crystal & space group & theory & result \\
\hline
Nb6RhSn & Pm-3 & r2SCAN meta-GGA & absorptive part of the interband relative permittivity at 3 eV 16; absorptive part of the interband relative permittivity at 5 eV 9.2 \\
SrPtIn$_3$ & I4mm, #107 & r2SCAN meta-GGA & absorptive part of the interband relative permittivity at 0.5 eV 36; absorptive part of the interband relative permittivity at 0.75 eV 29; absorptive part of the interband relative permittivity at 1 eV 30; absorptive part of the interband relative permittivity at 1.25 eV 29; absorptive part of the interband relative permittivity at 1.5 eV 25; absorptive part of the interband relative permittivity at 2 eV 12 \\
Ba2AgZn3 & Cm & r2SCAN meta-GGA & absorptive part of the interband relative permittivity at 0.5 eV 71; absorptive part of the interband relative permittivity at 0.75 eV 54; absorptive part of the interband relative permittivity at 1 eV 36; absorptive part of the interband relative permittivity at 1.25 eV 22; absorptive part of the interband relative permittivity at 1.5 eV 17; absorptive part of the interband relative permittivity at 2 eV 18 \\
Ca$_3$Cu$_4$Al$_4$ & I-43m, #217 & r2SCAN meta-GGA & absorptive part of the interband relative permittivity at 0.5 eV 24; absorptive part of the interband relative permittivity at 0.75 eV 59; absorptive part of the interband relative permittivity at 1 eV 53; absorptive part of the interband relative permittivity at 1.25 eV 25; absorptive part of the interband relative permittivity at 1.5 eV 31; absorptive part of the interband relative permittivity at 2 eV 20 \\
Tl5Mg3Br12 & P-62m & r2SCAN+rVV10 & absorptive part of the interband relative permittivity at 0.5 eV 5.5; absorptive part of the interband relative permittivity at 0.75 eV 1.4; absorptive part of the interband relative permittivity at 1 eV 1.3; absorptive part of the interband relative permittivity at 1.25 eV 1.3; absorptive part of the interband relative permittivity at 1.5 eV 1.5; absorptive part of the interband relative permittivity at 2 eV 0.16 \\
Y$_4$Rh$_3$Au & P4/mmm, #123 & r2SCAN meta-GGA & absorptive part of the interband relative permittivity at 3 eV 8.7; absorptive part of the interband relative permittivity at 5 eV 8.8 \\
La$_2$PdAu & Pmc2$_1$, #26 & r2SCAN meta-GGA & absorptive part of the interband relative permittivity at 0.5 eV 58; absorptive part of the interband relative permittivity at 0.75 eV 46; absorptive part of the interband relative permittivity at 1 eV 40; absorptive part of the interband relative permittivity at 1.25 eV 30; absorptive part of the interband relative permittivity at 1.5 eV 20; absorptive part of the interband relative permittivity at 2 eV 15 \\
SrPtZn$_2$ & R-3m, #166 & r2SCAN meta-GGA & absorptive part of the interband relative permittivity at 3 eV 6.5; absorptive part of the interband relative permittivity at 5 eV 4.4 \\
Au$_4$GeBi$_5$ & C2/m, #12 & r2SCAN+rVV10 & absorptive part of the interband relative permittivity at 3 eV 13; absorptive part of the interband relative permittivity at 5 eV 4.3 \\
SrIr$_3$Ga$_4$ & P4/mmm, #123 & r2SCAN meta-GGA & absorptive part of the interband relative permittivity at 0.5 eV 79; absorptive part of the interband relative permittivity at 0.75 eV 47; absorptive part of the interband relative permittivity at 1 eV 33; absorptive part of the interband relative permittivity at 1.25 eV 22; absorptive part of the interband relative permittivity at 1.5 eV 22; absorptive part of the interband relative permittivity at 2 eV 19 \\
Sc$_2$CuAs & P2$_1$/m, #11 & r2SCAN meta-GGA & absorptive part of the interband relative permittivity at 0.5 eV 45; absorptive part of the interband relative permittivity at 0.75 eV 21; absorptive part of the interband relative permittivity at 1 eV 14; absorptive part of the interband relative permittivity at 1.25 eV 12; absorptive part of the interband relative permittivity at 1.5 eV 14; absorptive part of the interband relative permittivity at 2 eV 10 \\
MnRhAs & P-62m & r2SCAN meta-GGA & absorptive part of the interband relative permittivity at 3 eV 16; absorptive part of the interband relative permittivity at 5 eV 8.0 \\
Sc$_3$Mg$_3$PdGe$_2$ & P-62m, #189 & r2SCAN meta-GGA & absorptive part of the interband relative permittivity at 3 eV 11; absorptive part of the interband relative permittivity at 5 eV 8.3 \\
ZrRhCu & Cmcm, #63 & r2SCAN meta-GGA & absorptive part of the interband relative permittivity at 0.5 eV 112; absorptive part of the interband relative permittivity at 0.75 eV 47; absorptive part of the interband relative permittivity at 1 eV 29; absorptive part of the interband relative permittivity at 1.25 eV 21; absorptive part of the interband relative permittivity at 1.5 eV 23; absorptive part of the interband relative permittivity at 2 eV 20 \\
Au$_3$SiBi & Pmn2$_1$, #31 & r2SCAN meta-GGA & absorptive part of the interband relative permittivity at 0.5 eV 50; absorptive part of the interband relative permittivity at 0.75 eV 50; absorptive part of the interband relative permittivity at 1 eV 46; absorptive part of the interband relative permittivity at 1.25 eV 45; absorptive part of the interband relative permittivity at 1.5 eV 35; absorptive part of the interband relative permittivity at 2 eV 27 \\
CuPtSe4 & P2/m & r2SCAN meta-GGA & absorptive part of the interband relative permittivity at 3 eV 15; absorptive part of the interband relative permittivity at 5 eV 5.3 \\
MgIrGe$_2$ & Cmcm, #63 & r2SCAN meta-GGA & absorptive part of the interband relative permittivity at 0.5 eV 27; absorptive part of the interband relative permittivity at 0.75 eV 37; absorptive part of the interband relative permittivity at 1 eV 23; absorptive part of the interband relative permittivity at 1.25 eV 18; absorptive part of the interband relative permittivity at 1.5 eV 18; absorptive part of the interband relative permittivity at 2 eV 19 \\
Sr$_2$AuIn$_3$ & Fmmm, #69 & r2SCAN meta-GGA & absorptive part of the interband relative permittivity at 0.5 eV 24; absorptive part of the interband relative permittivity at 0.75 eV 24; absorptive part of the interband relative permittivity at 1 eV 25; absorptive part of the interband relative permittivity at 1.25 eV 25; absorptive part of the interband relative permittivity at 1.5 eV 19; absorptive part of the interband relative permittivity at 2 eV 15 \\
LaPdPt2 & R-3m & r2SCAN meta-GGA & absorptive part of the interband relative permittivity at 0.5 eV 71; absorptive part of the interband relative permittivity at 0.75 eV 37; absorptive part of the interband relative permittivity at 1 eV 32; absorptive part of the interband relative permittivity at 1.25 eV 26; absorptive part of the interband relative permittivity at 1.5 eV 32; absorptive part of the interband relative permittivity at 2 eV 24 \\
ScMg$_2$Au & F-43m, #216 & r2SCAN meta-GGA & absorptive part of the interband relative permittivity at 0.5 eV 0.57; absorptive part of the interband relative permittivity at 0.75 eV 26; absorptive part of the interband relative permittivity at 1 eV 54; absorptive part of the interband relative permittivity at 1.25 eV 43; absorptive part of the interband relative permittivity at 1.5 eV 25; absorptive part of the interband relative permittivity at 2 eV 12 \\
Ba$_2$MgAg$_3$ & Fmmm, #69 & r2SCAN meta-GGA & absorptive part of the interband relative permittivity at 3 eV 3.5; absorptive part of the interband relative permittivity at 5 eV 3.1 \\
Sc$_3$CBi & Pm-3m, #221 & r2SCAN meta-GGA & absorptive part of the interband relative permittivity at 0.5 eV 3.8; absorptive part of the interband relative permittivity at 0.75 eV 16; absorptive part of the interband relative permittivity at 1 eV 27; absorptive part of the interband relative permittivity at 1.25 eV 22; absorptive part of the interband relative permittivity at 1.5 eV 14; absorptive part of the interband relative permittivity at 2 eV 9.3 \\
Ta$_5$Ga$_2$Sn & I4/mcm, #140 & r2SCAN meta-GGA & absorptive part of the interband relative permittivity at 3 eV 15; absorptive part of the interband relative permittivity at 5 eV 11 \\
MgFe2RuC & P4/mmm & r2SCAN meta-GGA & absorptive part of the interband relative permittivity at 3 eV 15; absorptive part of the interband relative permittivity at 5 eV 7.5 \\